First-principles data

When La2FeCoCGe2(010) surface (Cm, #8) (4.0 Å thick film) is calculated with TM, the work function is 3.40 eV.
We ran GAM on AuAl8(100) surface (I4/mmm, #139) (8.5 Å thick film) (remark: doubtful) and found that its work function is 3.76 eV.
When the (10-10) surface of YbNiAl (P-62m) (11.4 Å film) is calculated with GGA-PBEsol, the work function is 2.95 eV.
When ZrMoGe(100) surface (Pnma, #62) (3.5 Å thick film) is calculated with LDA, the work function is 3.72 eV.
We ran SCAN+rVV10 on a slab model of the (001) surface of TaNb2 (~10 Å thick) and found that its work function is 3.80 eV.
We ran HSE12s on a slab model of the (100) surface of BaPtGa3 (approx. thickness 11 Å, Al instead of the outermost Ga) and found that its work function is 3.64 eV.
When VFeGa(110) surface (I4mm, #107) (6.0 Å thick film) is calculated with HSE, the work function is 4.62 eV.
We ran optB88-vdW on ordered WSi1.5Ge0.5(010) surface (Amm2, #38) (6.9 Å thick film) and found that its work function is 4.54 eV.
When SrPdP(100) surface (I4_1md, #109) (10.5 Å thick film) is calculated with GGA-PBEsol, the work function is 3.31 eV.
When HfMoN2(010) surface (Pnma, #62) (4.5 Å thick film) is calculated with GGA-PBEsol, the work function is 3.90 eV.
When Hf3TaRh2(110) surface (P4/mmm, #123) (4.6 Å thick film) is calculated with GGA-PBEsol, the work function is 3.99 eV.
We ran r²SCAN on TaCu(110) surface (P4/nmm, #129) (7.9 Å thick film) and found that its work function is 4.41 eV.
When Sr2CaIr(010) surface (Pnma, #62) (9.7 Å thick film) is calculated with r²SCAN (remark: doubtful: the k-mesh, or the interpolation on it, may be too coarse), the work function is 2.58 eV.
When Sc6AgTe2(10-10) surface (P-62m, #189) (20.2 Å thick film) is calculated with rev-vdW-DF2, the work function is 3.55 eV.
When a slab model of the (001) surface of Ca3Ni4In4 (thickness t ≈ 8 Å (ordered-cell indices)) is calculated with GGA-PBEsol, the work function is 4.15 eV.
When TlCuF3(100) surface (I4/mcm, #140) (11.9 Å thick film) is calculated with r²SCAN, the work function is 6.28 eV.